According to HSE06, tetragonal Sc2PdAg (P4/mmm) has a lowest optical-branch frequency at the BZ center (negative for an imaginary mode) of 89.32 1/cm. According to r2SCAN+D3(BJ), trigonal CsTiO6Cl (P312) has a lowest optical-branch frequency at the BZ center (negative for an imaginary mode) of 57.67 1/cm, an average high-frequency dielectric constant of 3.625 and a mean long-wavelength refractive index of 1.904. According to r²SCAN, Mn2As (P4/nmm) (+3% uniaxial strain along [100], other dimensions held) has a lowest optical-branch frequency at the BZ center (negative for an imaginary mode) of 89.86 1/cm. At the PET-MAD-S 1.6 (machine-learned potential) level, orthorhombic Sn2Pb3Si3 (Cmm2) shows a lowest optical-branch frequency at the BZ center (negative for an imaginary mode) of 23.74 1/cm. According to LDA, SrIn5 (P6/mmm) has a lowest optical-branch frequency at the BZ center (negative for an imaginary mode) of 36.60 1/cm. According to PBEsol, trigonal In6N5As (P31m) has a lowest optical-branch frequency at the BZ center (negative for an imaginary mode) of 69.82 1/cm. According to PET-OMat-S (machine-learned potential), tetragonal ScNbMoGa (P4mm) has a lowest optical-branch frequency at the BZ center (negative for an imaginary mode) of 125.5 1/cm. According to PBEsol, rhombohedral CsErS2 (R-3m) (-2.4% biaxial strain in the (0001) plane) has a lowest optical-branch frequency at the BZ center (negative for an imaginary mode) of 57.65 1/cm. According to PBEsol, tetragonal ZnInGaS4 (I-4) (on the lattice of ZnInGaSe4) has a lowest optical-branch frequency at the BZ center (negative for an imaginary mode) of 88.94 1/cm, an average high-frequency dielectric constant of 6.071 and a mean long-wavelength refractive index of 2.464. According to PBEsol, hexagonal InGaO3 (P63/mmc) has a lowest optical-branch frequency at the BZ center (negative for an imaginary mode) of 82.83 1/cm, an average high-frequency dielectric constant of 4.605, a mean long-wavelength refractive index of 2.146 and an extraordinary minus ordinary refractive index of 0.010. At the PBEsol level, tetragonal MnRh2Al3 (P4/mmm) (+1.5% biaxial strain in the (001) plane, other dimensions held) shows a lowest optical-branch frequency at the BZ center (negative for an imaginary mode) of 116.7 1/cm. According to PET-OMat-S (machine-learned potential), Ni7Ge (Fm-3m) (+3.6% biaxial strain in the (001) plane, other dimensions held) has a lowest optical-branch frequency at the BZ center (negative for an imaginary mode) of 92.56 1/cm. According to HSE06, FeB-type TiSi (Pnma) (+0.5% biaxial strain in the (001) plane) has a lowest optical-branch frequency at the BZ center (negative for an imaginary mode) of 177.2 1/cm. At the PBEsol level, trigonal CrNiSe2 (P-31m) (remark: not the ground state) shows a lowest optical-branch frequency at the BZ center (negative for an imaginary mode) of 56.41 1/cm. At the r²SCAN level, Cr2Ir (Cmcm) (+1.12% shear strain between [100] and [010]) shows a lowest optical-branch frequency at the BZ center (negative for an imaginary mode) of 101.1 1/cm. At the CHGNet 0.3.0 (machine-learned potential) level, rhombohedral CaVO2 (R-3m) (remark: not the ground state) shows a lowest optical-branch frequency at the BZ center (negative for an imaginary mode) of 141.6 1/cm. According to HSE06, orthorhombic Ba2CoO3 (Immm) has a lowest optical-branch frequency at the BZ center (negative for an imaginary mode) of 72.34 1/cm. At the PET-MAD-S 1.6 (machine-learned potential) level, Li2InAlSeS3 (P1) (-0.8% biaxial strain in the (001) plane) shows a lowest optical-branch frequency at the BZ center (negative for an imaginary mode) of 91.79 1/cm. At the HSE06 level, magnesium metagermanate ilmenite (+3% biaxial strain in the (10-10) plane) shows a lowest optical-branch frequency at the BZ center (negative for an imaginary mode) of 188.3 1/cm. According to r2SCAN+D3(BJ), Cu2TiCl6 (R3) has a lowest optical-branch frequency at the BZ center (negative for an imaginary mode) of 63.86 1/cm. According to r²SCAN, hexagonal Pt5Ga (P-62m) has a lowest optical-branch frequency at the BZ center (negative for an imaginary mode) of 48.10 1/cm. At the r²SCAN level, cubic HfCo2Ga (Fm-3m) shows a lowest optical-branch frequency at the BZ center (negative for an imaginary mode) of 189.9 1/cm. At the PBEsol level, orthorhombic CsAuZnSe2 (Cmme) shows a lowest optical-branch frequency at the BZ center (negative for an imaginary mode) of 38.33 1/cm, an average high-frequency dielectric constant of 6.288 and a mean long-wavelength refractive index of 2.507. According to PBEsol, monoclinic Rb2KInBr4 (P2/m) (-1% uniaxial strain along [001]) has a lowest optical-branch frequency at the BZ center (negative for an imaginary mode) of 28.50 1/cm, an average high-frequency dielectric constant of 3.201 and a mean long-wavelength refractive index of 1.789.